Computed values

compound & symmetry & functional & E$_{f}$ [eV per atom] \\
\hline
Ba3GaO5 & I4/mcm & DFT-r2SCAN & -2.5 \\
CsAsO3 & Cmce & DFT-r2SCAN & -1.6 \\